Calculated properties

Within DFT (r2SCAN), the neutral Sn vacancy (V(Sn)) (next to 4 C) in monoclinic Sn3Si3C4Ge2 in Cm, #8 (pure-element reservoirs, 36-atom supercell) is found to have an E_f of 2.5 eV. cubic Ta4Li3CsS12 in Im-3, #204 was studied in PBE0, where its calculated band gap equals 1.0 eV.